Formula, Space group, System, Method, Remark, Result
α-Al₂O₃, R-3c, "C substitutional on O (C_{O}), net magnetization 0 μB (q = +6), 1 μB (q = +5), metastable geometry for q = +6", DD-r2SCAN, it has rearranged away from the named sites; one charge is never the lowest (negative U); the same atoms are lower as another defect; an unsure charge correction; such values missed their lab check, emission linewidth at 0 K for electron capture by the +6 charge state 0.86 eV
monoclinic HfO₂, P2₁/c, "W-vacancy pair (W_{Hf}–Vac_{O}), O site surrounded by 3 Hf atoms averaging 2.08 Å away, m_tot(q = +3) = 1 μB, m_tot(q = +2) = 2 μB", DD-r2SCAN, the spin is unsure; the pair isn't bound at some charges; the host also self-traps holes; such values missed their lab check, 0 K emission peak width (FWHM) for capture of a VBM hole by the +2 charge state 0.55 eV
4H-SiC, P63mc, "B on C's site next to a vacancy of Si, on the hexagonal site of Si and the quasi-cubic site of C, net spin 1 μB at charge 0 and 2 μB at charge -1, in a metastable form at charge 0", DD-r2SCAN, the same atoms are lower as another defect; may be a broken-symmetry spin state; such values missed their lab check, emission linewidth at 0 K for electron capture by the 0 charge state 0.32 eV; 0 K emission peak width (FWHM) for capture of a VBM hole by the -1 charge state 0.32 eV
ZrHfO₄, Pc, "Au substitutional on Hf (Au_{Hf}), net magnetization 1 μB (q = -4), 0 μB (q = -5), metastable geometry for q = -4", DD-r2SCAN, one charge is never the lowest (negative U); it has rearranged away from the named sites; an unsure charge correction; such values missed their lab check, emission linewidth at 0 K for electron capture by the -4 charge state 0.48 eV